Simulation summary

## Y2Se2S (#2)
PBEsol results
compression modulus: 47 GPa